{"compound": "SrPtBr4", "space_group": "I-4m2", "method": "r2SCAN+rVV10", "electron mass m* in the basal (ab) plane [m₀]": 0.46, "electron effective mass along c [m₀]": 5.4}
{"compound": "C₂₀H₁₆N₂O", "space_group": "No. 2", "method": "r2SCAN+rVV10", "m*_DOS (electrons) [m₀]": 11, "conduction-band effective DOS at room temperature [cm^-3]": 8.6e+20, "CB1–CB2 separation [eV]": 0.19, "mh* [m₀]": 7.7, "hole density-of-states effective mass [m₀]": 6.3, "300 K effective density of valence-band states NV [cm^-3]": 4e+20}